Simulation summary

## InAl4P4As (space group Imm2), (010) surface, 7.9 Å film
HSE06 results
average nearest-neighbor distance ⟨dNN⟩: 2.373 Å
separation of the film's two opposite outermost atomic planes: 6.613 Å
shortest interatomic contact: 2.329 Å

## (100)-oriented orthorhombic SnMgBaAs2 surface (space group Cmc21, #36), 4.5 Å thick layer
PBEsol results
average nearest-neighbor distance ⟨dNN⟩: 2.679 Å
separation of the film's two opposite outermost atomic planes: 2.468 Å
shortest interatomic contact: 2.547 Å

## (001)-oriented orthorhombic Sr3SeTe2 surface (space group Immm, #71), 20.6 Å thick layer
HSE06 results
average nearest-neighbor distance ⟨dNN⟩: 3.204 Å
separation of the film's two opposite outermost atomic planes: 18.76 Å
shortest interatomic contact: 3.044 Å

## (100)-oriented tetragonal ordered In0.8Al0.2P0.8As0.2 surface (space group I-4m2, #119), 8.3 Å thick layer
PBEsol results
average nearest-neighbor distance ⟨dNN⟩: 2.482 Å
separation of the film's two opposite outermost atomic planes: 7.006 Å
shortest interatomic contact: 2.337 Å

## (100)-oriented tetragonal AuMg2BaSi surface (space group I4mm, #107), 6.8 Å thick layer
r2SCAN results
average nearest-neighbor distance ⟨dNN⟩: 2.783 Å
separation of the film's two opposite outermost atomic planes: 4.535 Å
shortest interatomic contact: 2.522 Å

## ordered K0.5Na0.5GeAs, (11-20)-oriented slab, approximately 8 Å thick, with Li on the outermost Na sites
PBEsol results
average nearest-neighbor distance ⟨dNN⟩: 2.636 Å
thickness excluding van der Waals radii: 6.904 Å
separation between a replacement atom and the closest atom in the rest of the thin film: 2.510 Å

## cubic YbB6 (ytterbium hexaboride) (space group Pm-3m, #221), (110)-oriented surface, 14.5 Å thick layer
r2SCAN results
average nearest-neighbor distance ⟨dNN⟩: 1.839 Å
separation of the film's two opposite outermost atomic planes: 13.35 Å
shortest interatomic contact: 1.623 Å

## (11-20)-oriented rhombohedral Cu2NiRh surface (space group R-3m, #166), 5.1 Å thick layer
r2SCAN results
average nearest-neighbor distance ⟨dNN⟩: 2.419 Å
separation of the film's two opposite outermost atomic planes: 3.885 Å
shortest interatomic contact: 2.318 Å